Formula & Symmetry & Method & Result \\
\hline
Ga2AlSb3 & P3m1 & PBE & heat of formation -0.16 eV/atom \\
Ti$_{4}$FeIr$_{2}$Cu & R$\bar{3}$m & MACE-MPA-0 (machine-learned potential) & C44 44.95 GPa \\